Calculated properties

Crystal  Space group  Case  Functional  Remark  Result
InAlP2 (indium aluminum phosphide)  P-4m2  sodium dopant on an aluminum site  DD-RSH-CAM  a charge may not be stable; a further charge may be stable  highest stable charge q 4 e
inverse spinel dizinc stannate  P4_122  sodium dopant on a zinc site, lattice site of multiplicity 4 and Wyckoff letter a, bonded to 6 O, bond lengths averaging 2.12 Å  HSE06 hybrid DFT  a lower state may be missing; the carriers may be the host's own; a charge may not be stable; a further charge may be stable; not checked against measurements  highest stable charge q 1 e
rhombohedral barium titanium oxide  -  yttrium dopant on a barium site  DD-RSH-CAM  a further charge may be stable; this method missed its lab check  highest stable charge q 1 e; lowest stable charge state 0.00 e
zinc blende ZnS  -  sodium interstitial  r²SCAN with HSE06 band edges  a lower state may be missing  highest stable charge q 1 e; lowest stable charge state 0.00 e
wurtzite cadmium(II) sulfide  P6_3mc  scandium dopant on a cadmium site  HSE06 hybrid DFT  this method missed its lab check  highest stable charge q 1 e; lowest stable charge state 0.00 e
InAl3As4 (indium aluminum arsenide)  P-43m  nickel dopant on an indium site, atomically ordered alloy  DD-RSH-CAM  this method missed its lab check  highest stable charge q 0.00 e; lowest stable charge state -1 e
an adatom of Ni on free-standing monolayer MoS2 (2H) under 4% biaxial tension  -  -  HSE06 hybrid DFT  -  highest accessible stable charge state q 1 e; most negative stable charge state 0.00 e
MgZn3Se4 (magnesium zinc selenide)  P-43m  chromium dopant on a zinc site, atomically ordered alloy  r²SCAN with HSE06 band edges  a charge may not be stable; this method missed its lab check  highest stable charge q 2 e
rhombohedral bismuth(III) telluride  R-3m  silicon dopant on a bismuth site  r²SCAN+rVV10 with HSE06 band edges  this method missed its lab check  highest stable charge q 1 e; lowest stable charge state -1 e
rhombohedral antimony tritelluride  -  rhenium dopant on an antimony site  HSE06 hybrid DFT  a lower state may be missing; this method missed its lab check  highest stable charge q 1 e
diamond-cubic germanium  -  substitutional titanium atom  r²SCAN with HSE06 band edges  a further charge may be stable; this method missed its lab check  highest stable charge q 0.00 e; lowest stable charge state -1 e
rhombohedral yttrium oxide fluoride  -  rhenium dopant on an yttrium site  HSE06 hybrid DFT  the carriers may be the host's own; a charge may not be stable  highest stable charge q 4 e
Ga7AlAs8  F-43m  Mn on Al's site, an ordered alloy  DD-RSH-CAM  a further charge may be stable; this method missed its lab check  highest stable charge q 0.00 e; lowest stable charge state -1 e
hafnium zirconate  Cmmm  palladium dopant on a hafnium site  r²SCAN with HSE06 band edges  a further charge may be stable  highest stable charge q 0.00 e; lowest stable charge state -4 e
ferroelectric LN  -  potassium dopant on a niobium site  r²SCAN with HSE06 band edges  -  highest stable charge q 4 e; lowest stable charge state -4 e
zirconium orthosilicate  I4_1/amd  bismuth dopant on a silicon site  DD-RSH-CAM  this method missed its lab check  highest stable charge q 1 e; lowest stable charge state -1 e
MgZnSe2 (magnesium zinc selenide)  P-4m2  chromium dopant on a zinc site, atomically ordered alloy  HSE06 hybrid DFT  this method missed its lab check  highest stable charge q 1 e; lowest stable charge state -1 e
Ge4SeS3  P-1  Hf on Ge's site, an ordered alloy, on the 2i site with 3 S neighbours at a mean 2.44 Å  HSE06 hybrid DFT  a further charge may be stable  highest stable charge q 2 e; lowest stable charge state 0.00 e
MgZn7Se8 (magnesium zinc selenide)  F-43m  rhenium dopant on a zinc site, ordered-alloy cell, site 4b, Se coordination number 4, mean interatomic distance to these Se atoms 2.47 Å  DD-RSH-CAM  a charge may not be stable  highest stable charge q 3 e
zinc blende cadmium(II) telluride  -  yttrium dopant on a cadmium site  HSE06 hybrid DFT  this method missed its lab check  highest stable charge q 1 e; lowest stable charge state 0.00 e
GaAl3P4  P-43m  interstitial Mn, an ordered alloy  HSE06 hybrid DFT  a lower state may be missing; this method missed its lab check  highest stable charge q 2 e; lowest stable charge state 0.00 e
BiSbTe3  P2/m  gold dopant on a bismuth site, atomically ordered alloy  r²SCAN+rVV10 with HSE06 band edges  a further charge may be stable; this method missed its lab check  highest stable charge q -1 e; lowest stable charge state -2 e
ScAl7N8 (scandium aluminum nitride)  Cm  lithium interstitial, atomically ordered alloy  HSE06 hybrid DFT  a lower state may be missing; a further charge may be stable; this method missed its lab check  highest stable charge q 1 e; lowest stable charge state 0.00 e
hexagonal molybdenum(IV) telluride  -  vanadium dopant on a molybdenum site  HSE06 hybrid DFT  this method missed its lab check  highest stable charge q 0.00 e; lowest stable charge state -1 e
2H-aluminium nitride  -  beryllium dopant on an aluminum site  DD-RSH-CAM  a further charge may be stable; this method missed its lab check  highest stable charge q 1 e